First-principles data

| compound | system | method | remark | result |
|---|---|---|---|---|
| α-cristobalite SiO2(101) with 4.9 OCH3 per nm² | reaction Ru(tmm)(CO)3 → Ru(tmm)(CO)2* + CO (Ru(tmm)(CO)3 = tricarbonyl(trimethylenemethane)ruthenium), 1.63 nm² cell, gas at 10 Pa | transition-state theory on ωB97M-V//r²SCAN+rVV10 | r2SCAN+rVV10 missed its lab check on sticking probabilities | log10(net TOF / s⁻¹) at 150 °C, without competing reactions -14.1; log10(net TOF / s⁻¹) at 250 °C, without competing reactions -11.4; log10(net TOF / s⁻¹) at 350 °C, without competing reactions -9.6; log10(net TOF / s⁻¹) at 450 °C, without competing reactions -8.3 |
| amorphous HfO2 with 6.7 OH per nm² | reaction [C7H5O2]* + Hf(NMe2)4 → NMe2* + [C7H5O2]Hf(NMe2)3* (Hf(NMe2)4 = tetrakis(dimethylamido)hafnium) at a full inhibitor layer of benzoic acid (bound by PhCOOH + OH* → C7H5O2* + H2O; 5.0 per nm²), 1.19 nm² cell, gas at 10 Pa | transition-state theory on rev-vdW-DF2//r²SCAN+rVV10 | not checked against measurements; from a constrained structure, not a true saddle; one patch of a glass that a learned potential made; the final products' energy is unknown; with estimated vibrations | log10(net TOF / s⁻¹) at 150 °C, without competing reactions -83.6; log10(net TOF / s⁻¹) at 250 °C, without competing reactions -69.1; log10(net TOF / s⁻¹) at 350 °C, without competing reactions -59.2 |